DFT results

[r2SCAN+rVV10] PaNd₂Cs₂S₆ [C2/m, No. 12]: nearest neighbours (Pa–S) = 2.74 Å, nearest neighbours (Nd–S) = 2.85 Å, nearest neighbours (Cs–S) = 3.51 Å
[r2SCAN+U] NbCoSrO₅ [C2/c, No. 15]: mean Bader charge (Sr) = 1.66 e, mean Bader charge (Co) = 1.66 e, mean Bader charge (Nb) = 2.90 e, mean Bader charge (O) = -1.25 e